First-principles data

Q: What does r2SCAN give for Pt2PdCo2 (No. 65)?
A: The largest atom-resolved magnetic moment is 2.24 μ_B, the spontaneous magnetization is 0.89 T, the magnitude of the spin polarization at the Fermi level is 57 % and the energy of the lowest non-ferromagnetic order relative to the ferromagnetic state is 11 meV per magnetic atom.

Q: What does r2SCAN give for Zn18ScLa17Si18 (No. 187)?
A: The modulus of elasticity in shear is 60 GPa and the elastic modulus (E) is 144 GPa.